DFT results

| formula | symmetry | system | functional | remark | isotropic ⁵⁵Mn HFC a_iso [MHz] | ⁵⁵Mn anisotropic hyperfine coupling b (A∥ = a + 2b) [MHz] |
|---|---|---|---|---|---|---|
| α-gallium nitride | - | manganese atom occupying a gallium lattice site, charge +1, spin 3/2, about Cs symmetry, nucleus: Mn with 4 N at 1.87 to 1.91 Å, part of the defect and with the most spin | PBEsol on HSE06 geometries | transition-metal guests' couplings missed their lab check; the orbital term is left out, and may be large | -85.2 | -28.0 |
| diamond-cubic Ge | Fd-3m | interstitial Mn, at the measured lattice, charge +2, spin 5/2, about Td symmetry, nucleus: Mn with 10 Ge at 2.57 to 2.88 Å, part of the defect and with the most spin | DD-PBE0 on HSE06 geometries | transition-metal guests' couplings missed their lab check; the orbital term is left out, and may be large | -72.8 | 0.00 |
| C | Fd-3m | Mn on C's site, charge +1, spin 1, about C3v symmetry, nucleus: Mn with 12 C at 1.77 to 2.56 Å, part of the defect and with the most spin | r²SCAN on HSE06 geometries | transition-metal guests' couplings missed their lab check; the orbital term is left out, and may be large | 20.5 | 1.07 |
| anatase titanium dioxide | No. 141 | manganese atom occupying a titanium lattice site, charge +1, spin 2, about Cs symmetry, nucleus: Mn with 6 O at 1.84 to 1.94 Å, part of the defect and with the most spin | r²SCAN on HSE06 geometries | transition-metal guests' couplings missed their lab check; a lower, rearranged state exists; a state with opposed spins is lower; the ground state is unsure; the orbital term is left out, and may be large | -90.3 | 1.68 |